| Crystal | Space group | Functional | Result |
|---|---|---|---|
| orthorhombic RbGdMnS3 | No. 63 | r2SCAN+rVV10 | mean Bader charge (Rb) 0.83 e; mean Bader charge (Gd) 1.91 e; mean Bader charge (Mn) 1.12 e; mean Bader charge (S) -1.29 e |
| Cs2AtBr7 | I4/mmm | r2SCAN+rVV10 | mean Bader charge (Cs) 0.90 e; mean Bader charge (At) 1.02 e; mean Bader charge (Br) -0.40 e |
| orthorhombic Au4Ga3Sn | No. 25 | r2SCAN meta-GGA | mean Bader charge (Au) -0.69 e; mean Bader charge (Ga) 0.65 e; mean Bader charge (Sn) 0.82 e |
| orthorhombic YRu2RhB2 | No. 65 | r2SCAN meta-GGA | mean Bader charge (Y) 1.69 e; mean Bader charge (Ru) -0.38 e; mean Bader charge (Rh) -0.48 e; mean Bader charge (B) -0.23 e |